DFT results

We ran PBEsol on Mo5V4 (C2/m) and found that its DOS near EF (about ±0.4 eV) is 0.683 states/eV per atom.
We ran HSE06 on Cd3Zr (Pm-3m) and found that its DOS near EF (about ±0.2 eV) is 0.675 states/eV per atom and its mean carrier speed at the Fermi energy is 4.714 10⁵ m/s.
We ran r2SCAN on AgAl2AuO4 (P-6m2) and found that its effective mass of electrons is 0.56 m0.
We ran PBEsol on a Ge atom occupying a Ga lattice site (next to 1 Ga and 3 Pt) in Ga3PtY3 (P-1) (1 of 12 replaced) and found that its energy of substitution is -0.31 eV.